[r2SCAN+rVV10] polar orthorhombic (Pca21) HfO2 with Be on 3.12% of the cation sites and compensating vacancies on 1.56% of the O sites, clamped to the polar phase's (111) plane at -2% biaxial strain, in its own lowest orientation, one quasi-random Hf31BeO63 cell (remark: not checked against measurements): theoretical band gap (counting any defect levels) = 4.16 eV
[HSE06 hybrid DFT] polar orthorhombic (Pca21) HfO2 with Na on 6.25% of the cation sites and compensating vacancies on 4.69% of the O sites, stress-free, one quasi-random Hf30Na2O61 cell (remark: not checked against measurements; the polar phase is strongly distorted): theoretical band gap (counting any defect levels) = 5.60 eV
[HSE06 on r2SCAN+rVV10 geometries] rock salt Al0.67Sc0.33N with Zn on 2.08% of the cation sites and Ti on 2.08% of the cation sites, stress-free, one quasi-random Al30Sc16TiZnN48 cell (remark: this method missed its lab check): theoretical band gap (counting any defect levels) = 2.24 eV
[r2SCAN meta-GGA] polar orthorhombic (Pca21) HfO2 with Al on 12.5% of the cation sites and compensating vacancies on 3.12% of the O sites, clamped to the polar phase's (111) plane at -2% biaxial strain, in its own lowest orientation, one quasi-random Hf28Al4O62 cell (remark: not checked against measurements): theoretical band gap (counting any defect levels) = 4.37 eV